DFT results

formula & space group & system & functional & remark & result \\
\hline
Cu2Sn3 & R-3c & - & PET-OMat-S (machine-learned potential) & - & average volume per atom 22 Å^3/atom \\
Nb$_{4}$Ta$_{3}$C$_{2}$N$_{5}$ & P3m1 & Si$_\text{C}$ (site 1 of 2), dopant: Si, 16.7% & GGA-PBEsol & - & average DOS within approximately ±0.4 eV of the Fermi level 0.407 states/eV per atom \\
Sn$_{4}$ZnCu$_{3}$Sr$_{2}$ & C222 & Bi$_\text{Sn}$ (site 1 of 3), 1-in-12 replacement & r²SCAN+SOC & - & average DOS within approximately ±0.4 eV of the Fermi level 0.342 states/eV per atom \\
Sr$_{7}$Ba$_{2}$ (10$\bar{1}$0) surface & P$\bar{3}$m1 & 11.6 Å thin film & HISS & - & workfunction 2.4 eV \\
Nb$_{4}$C$_{2}$SiGe & P$\bar{6}$m2 & - & r²SCAN & - & a 3.248 Å; lattice constant c 12.38 Å \\
SnAu$_{2}$ (101) surface & I4/mmm & 6.8 Å thin film & r²SCAN+SOC & - & workfunction 4.5 eV \\
SrSn2Te3 & Immm & (010) surface, 9.6 Å film & r²SCAN+SOC & doubtful: it includes the strain energy of another functional's geometry & E$_{surf}$ 0.3 J/m2 \\
Ge3Si11 & Cm & - & GFN1-xTB (tight binding) & - & shear modulus (VRH average) 43.58 GPa; E$_{VRH}$ 111.1 GPa; VRH Poisson's ratio 0.275; empirically predicted hardness H$_{V}$ 6.580 GPa \\